{"compound": "reaction Sc(Me-amd)Cp2* → Sc(CH3NC(CH3)NCH2)Cp2* + H* on Al/Sc-terminated Al3Sc(111) precovered with 2.0 Me-amd per nm²", "system": "2.03 nm² cell, Me-amd: N,N'-dimethylacetamidinate", "method": "RPBE//rev-vdW-DF2", "energy of the transition state relative to the gas-phase reactant [eV]": 1.85}
{"compound": "zinc-blende GaP", "space_group": "F-43m", "system": "Br migration by the interstitial mechanism, path: the lowest for long-range travel, charge +1", "method": "r²SCAN", "remark": "not checked against measurements", "migration barrier [eV]": 1.03, "migration volume (positive if pressure raises the barrier) [Å³]": 4.2, "slope of the migration barrier with tensile biaxial strain in the (001) plane (minimum over orientations) [meV/%]": -82, "slope of the migration barrier with tensile biaxial strain in the (001) plane (maximum over orientations) [meV/%]": 86, "slope of the migration barrier with tensile strain under uniaxial stress along [110] (minimum over orientations) [meV/%]": -42, "slope of the migration barrier with tensile strain under uniaxial stress along [110] (maximum over orientations) [meV/%]": 53}
{"compound": "monoclinic HfO₂(1̄11) fluorinated to 18.3 F atoms/nm²", "system": "surface Hf atom (bonded to 5 F and 3 O; 2.1 Å below the adsorbate-free surface's top heavy atom; one of 2 alike) beside intact adsorbed TiCl4, adsorbed at a surface density of 0.76 × 10¹⁴ per cm²", "method": "r²SCAN ΔSCF on r²SCAN+rVV10 geometries", "remark": "its lab check passed, but had no case like this; the surface is metastable, as it has a lower form; partly dissociated, with a bond stretched by over 18%; its calibration, in a metal, may not carry over; a bond of the surface opens; less sure for a transition metal in a compound", "core-level Hf 4f7/2 binding energy (from the vacuum level of the adsorbate-free surface, calibrated to one measured line) [eV]": 24.28}
{"compound": "reactant-side complex (gas-phase oxidative addition, RhCl₃ + N₂H₄ → Rh(NH₂)₂Cl₃)", "system": "spin-zero state", "method": "PBE0-D3(BJ)//ωB97X-D3(BJ)", "remark": "not checked against measurements; a ground state's spin is unsure", "enthalpy at 298 K relative to the separated reactants [kJ/mol]": -186.3}
{"compound": "substitutional Nb at the Ni site 5.0 Å below the Ni/Si-terminated NiSi(010) surface", "system": "b < a < c setting", "method": "rev-vdW-DF2", "height of Nb above the clean surface's top atoms [Å]": -4.87, "displacement of Nb from the lattice site [Å]": 0.28, "distance from Nb to the nearest Si [Å]": 2.44, "distance from Nb to the nearest Ni [Å]": 2.65, "Bader charge of Nb [e]": 0.74, "largest displacement of a host atom [Å]": 0.34}
{"compound": "Ga-Zn-O in the amorphous phase (Ga:Zn at. ratio 5:1)", "system": "Zn atom (bonded to 4 O at 1.92 to 2.13 Å), defect-free quenched configuration #6", "method": "LAK on r²SCAN geometries", "remark": "such values missed their lab check; a learned potential made the glass", "quadrupole coupling C_Q of ⁶⁷Zn [MHz]": 23.9}
{"compound": "rutile TiO2", "space_group": "P42/mnm", "system": "Os on Ti's site, net spin 2 μB at charge +2 and 3 μB at charge +1", "method": "DD-r²SCAN", "remark": "depends on the cell's size", "mass-weighted displacement ΔQ between the charge states (+2/+1) [amu^½ Å]": 1.53, "largest displacement of an atom between the charge states (+2/+1) [Å]": 0.08}
{"compound": "zinc blende gallium antimonide", "space_group": "F4̄3m", "system": "(Hᵢ–v(Ga)) defect complex, charge -2, atom: Ga with 4 Sb at 2.63 to 2.69 Å, 4.2 Å from the defect", "method": "r²SCAN ΔSCF", "remark": "such values missed their lab check, which had only other elements; one k-point can split like atoms by about 0.3 eV", "core-level Ga 2p binding-energy shift (relative to the perfect crystal) [eV]": -0.51, "initial-state part of the Ga 2p shift (relative to the perfect crystal) [eV]": -0.50, "final-state (screening) part of the Ga 2p shift (relative to the perfect crystal) [eV]": -0.01}